Q: What does r²SCAN (on a learned potential's structure, coarse mesh) give for a Σ9(114) grain boundary in Cu with substitutional S at the tight site?
A: The segregation energy per point defect is -0.0471 eV.

Task: estimate the PET-MAD (a learned potential) result for a Σ11(113) grain boundary in Cu with O in hole 2.
Answer: segregation energy per point defect -0.346 eV, boundary energy γ -0.179 J/m^2 and grain-boundary free volume 0.780 angstrom

Task: estimate the PET-MAD (a learned potential) result for a Σ27(115) copper grain boundary with carbon occupying interstice 1 and carbon replacing the host atom at the spacious site in a cell enlarged by a factor of 2.
Answer: segregation energy per point defect -0.768 eV, boundary energy γ 0.0364 J/m^2 and grain-boundary free volume 0.798 angstrom

Q: What does r²SCAN (on a learned potential's structure, grain ang: 14, mesh ang: 32, relaxed ang: 10) give for a (21-30) grain boundary in ruthenium doped interstitially with carbon at position 1?
A: The segregation energy per point defect is -1.49 eV and the boundary energy γ is 1.16 J/m^2.

Task: estimate the PET-MAD (a learned potential) result for the Ru (10-11) GB in a 2× supercell with S at both interstitial site 2 and the large-volume substitutional site.
Answer: segregation energy per point defect -0.342 eV, boundary energy γ -0.0170 J/m^2 and grain-boundary free volume 1.18 angstrom

Q: What does DFT-r2SCAN give for a Σ11(332) grain boundary in Mo with C in hole 1?
A: The segregation energy per point defect is -2.21 eV, the boundary energy γ is 0.425 J/m^2, the grain-boundary free volume is 0.407 angstrom and the specific resistance γ_R is 0.9809 fΩ m².